At the rev-vdW-DF2 level, HCOO on CH₂CHCH₂-precovered Mo(110) (2.7 CH₂CHCH₂/nm²) (supercell area of 1.12 nm²) shows a shortest bond from adsorbate O to surface Mo of 2.13 Å, a shortest bond from adsorbate C to surface Mo of 2.29 Å, a O-C bond length within the adsorbate of 1.38 Å and a C-H bond length within the adsorbate of 1.10 Å.